Simulation summary

PBEsol+DMFT gives antiperovskite Fe3PtN a highest long-lived on-site d-electron moment in the paramagnetic (PM) phase of 2.058 Bohr magnetons and a largest instantaneous d-electron local moment of 2.519 Bohr magnetons. PET-OMat-S (machine-learned potential) gives Pb5SSe3Te in R3m a c44 of 34.63 GPa, a Poisson's ratio from the Hill-averaged bulk and shear moduli of 0.281, a polycrystalline longitudinal sound velocity of 3.047 km/s, a vt (polycrystal) of 1.682 km/s and a θD^el of 178.7 K. HISS gives MgScPtAu in F-43m a calculated E_gap of 0.00 eV. DFT (r2SCAN) predicts that KBaBi in F-43m has a lowest optical phonon frequency at Γ (imaginary shown as negative) of 80.41 1/cm, an orientation-averaged phonon thermal conductivity at 300 K of 2.830 W/mK and an average κL at 300 K (isotopically pure) of 2.835 W/mK.